{"compound": "Ba3Ce2P6Pa", "space_group": "C2/m, no. 12", "method": "r2SCAN+rVV10", "shortest Pa–P distance [angstrom]": 2.80, "shortest Ce–P distance [angstrom]": 2.92, "shortest Ba–P distance [angstrom]": 3.24}
{"compound": "BiLaO6Ra2", "space_group": "R-3, no. 148", "method": "r2SCAN", "shortest Bi–O distance [angstrom]": 2.11, "shortest La–O distance [angstrom]": 2.36, "shortest Ra–O distance [angstrom]": 2.90}
{"compound": "NiPdZn2", "space_group": "P4/mmm", "method": "r2SCAN", "shortest Ni–Zn distance [angstrom]": 2.49, "shortest Pd–Zn distance [angstrom]": 2.63}
{"compound": "CsKNp2O7", "space_group": "P4/mmm, no. 123", "method": "r2SCAN", "shortest Np–O distance [angstrom]": 1.85, "shortest K–O distance [angstrom]": 2.91, "shortest Cs–O distance [angstrom]": 3.32}
{"compound": "Ga5MnPd6", "space_group": "Cmmm, no. 65", "method": "r2SCAN", "shortest Pd–Ga distance [angstrom]": 2.61, "shortest Mn–Pd distance [angstrom]": 2.71}
{"compound": "AuZn2Zr", "space_group": "F-43m, no. 216", "method": "r2SCAN", "shortest Au–Zn distance [angstrom]": 2.80, "shortest Zr–Zn distance [angstrom]": 2.80}
{"compound": "LaAlO3 (lanthanum aluminate)", "space_group": "P-1, no. 2", "method": "r2SCAN", "shortest Al–O distance [angstrom]": 1.73, "shortest La–O distance [angstrom]": 2.34}
{"compound": "Cl6NaRb3Tl2", "space_group": "C2/m, no. 12", "method": "r2SCAN+rVV10", "shortest Na–Cl distance [angstrom]": 2.92, "shortest Tl–Cl distance [angstrom]": 3.17, "shortest Rb–Cl distance [angstrom]": 3.19}
{"compound": "Rb3Sn2Br4Cl3", "space_group": "Imm2", "method": "r2SCAN+rVV10", "shortest Sn–Br distance [angstrom]": 2.74, "shortest Sn–Cl distance [angstrom]": 2.78, "shortest Rb–Br distance [angstrom]": 3.34, "shortest Rb–Cl distance [angstrom]": 3.42}
{"compound": "Br6CeNa3", "space_group": "R3, no. 146", "method": "r2SCAN+U", "shortest Ce–Br distance [angstrom]": 2.92, "shortest Na–Br distance [angstrom]": 2.93}
{"compound": "AuF4Rb2", "space_group": "P4/mmm, no. 123", "method": "r2SCAN", "shortest Au–F distance [angstrom]": 2.09, "shortest Rb–F distance [angstrom]": 2.92}
{"compound": "Mn2O13P4", "space_group": "C222_1, no. 20", "method": "r2SCAN+U", "shortest P–O distance [angstrom]": 1.49, "shortest Mn–O distance [angstrom]": 1.87}
{"compound": "IrRh2Zn8", "space_group": "Immm, no. 71", "method": "r2SCAN", "distance between nearest zinc atoms [angstrom]": 2.51, "shortest Rh–Zn distance [angstrom]": 2.57, "shortest Ir–Zn distance [angstrom]": 2.58}
{"compound": "CaGaLa2", "space_group": "Cmcm, no. 63", "method": "r2SCAN", "shortest Ca–Ga distance [angstrom]": 3.08, "shortest La–Ga distance [angstrom]": 3.18}
{"compound": "ordered Ta0.5Nb2.5W2", "space_group": "P4/mmm, no. 123", "method": "r2SCAN", "shortest Nb–W distance [angstrom]": 2.78, "shortest Ta–Nb distance [angstrom]": 2.86}
{"compound": "Ag2Ba6NPd", "space_group": "P2_1/c, no. 14", "method": "r2SCAN", "shortest Ba–N distance [angstrom]": 2.75, "shortest Ba–Pd distance [angstrom]": 3.15, "shortest Ba–Ag distance [angstrom]": 3.43}
{"compound": "Cr4Mn", "space_group": "I4/m", "method": "r2SCAN", "distance between nearest chromium atoms [angstrom]": 2.58, "shortest Cr–Mn distance [angstrom]": 2.60}
{"compound": "Co2LaZn", "space_group": "R-3m, no. 166", "method": "r2SCAN", "shortest Co–Zn distance [angstrom]": 2.43, "shortest La–Co distance [angstrom]": 2.73}
{"compound": "Ac2FeMnO6", "space_group": "Cmmm, no. 65", "method": "r2SCAN+U", "shortest Mn–O distance [angstrom]": 1.90, "shortest Fe–O distance [angstrom]": 1.98, "shortest Ac–O distance [angstrom]": 2.78}
{"compound": "CoSb2Sm", "space_group": "P4/nmm, no. 129", "method": "r2SCAN", "shortest Co–Sb distance [angstrom]": 2.55, "distance between nearest antimony atoms [angstrom]": 3.08, "shortest Sm–Co distance [angstrom]": 3.18}
{"compound": "Pd2SnZr2", "space_group": "P4/mbm, no. 127", "method": "r2SCAN", "distance between nearest palladium atoms [angstrom]": 2.71, "shortest Zr–Pd distance [angstrom]": 2.74, "shortest Pd–Sn distance [angstrom]": 2.93}
{"compound": "Pt2RuY5", "space_group": "Pbam, no. 55", "method": "r2SCAN", "shortest Y–Ru distance [angstrom]": 2.70, "shortest Y–Pt distance [angstrom]": 2.96}
{"compound": "In5Pd2Sr", "space_group": "Immm, no. 71", "method": "r2SCAN", "shortest Pd–In distance [angstrom]": 2.62, "shortest Sr–Pd distance [angstrom]": 3.53}
{"compound": "SrMgCu2Zn2", "space_group": "P-3m1", "method": "r2SCAN", "shortest Cu–Zn distance [angstrom]": 2.49, "shortest Mg–Cu distance [angstrom]": 2.79, "shortest Sr–Zn distance [angstrom]": 3.38}
{"compound": "Au6HfIn", "space_group": "C2/m, no. 12", "method": "r2SCAN", "distance between nearest gold atoms [angstrom]": 2.89, "shortest Hf–Au distance [angstrom]": 2.91, "shortest Au–In distance [angstrom]": 2.94}
{"compound": "MnSiZr", "space_group": "Pnma, no. 62", "method": "r2SCAN", "shortest Mn–Si distance [angstrom]": 2.47, "shortest Zr–Si distance [angstrom]": 2.76}
{"compound": "C6H7N5O4S", "space_group": "P-1", "method": "r2SCAN+rVV10", "shortest O–S distance [angstrom]": 1.45}
{"compound": "Au2KTe2Tl", "space_group": "P-3m1, no. 164", "method": "r2SCAN+rVV10", "shortest Au–Te distance [angstrom]": 2.71, "shortest Tl–Au distance [angstrom]": 3.50, "shortest K–Te distance [angstrom]": 3.58}
{"compound": "C16H16ClMnN2O3", "space_group": "P2_1, no. 4", "method": "r2SCAN+rVV10", "shortest H–O distance [angstrom]": 0.97, "shortest H–C distance [angstrom]": 1.08, "shortest N–C distance [angstrom]": 1.29, "shortest C–O distance [angstrom]": 1.31, "distance between nearest carbon atoms [angstrom]": 1.38, "shortest Mn–O distance [angstrom]": 1.90}
{"compound": "K3Pr2HoSe6", "space_group": "C2/m", "method": "r2SCAN+rVV10", "shortest Ho–Se distance [angstrom]": 2.88, "shortest Pr–Se distance [angstrom]": 2.98, "shortest K–Se distance [angstrom]": 3.26}
{"compound": "CrNi", "space_group": "P4/mmm, no. 123", "method": "r2SCAN", "distance between nearest chromium atoms [angstrom]": 2.52, "distance between nearest nickel atoms [angstrom]": 2.52}
{"compound": "Ga8Pt3Sr3", "space_group": "Immm, no. 71", "method": "r2SCAN", "shortest Pt–Ga distance [angstrom]": 2.52, "shortest Sr–Pt distance [angstrom]": 3.07, "shortest Sr–Ga distance [angstrom]": 3.19}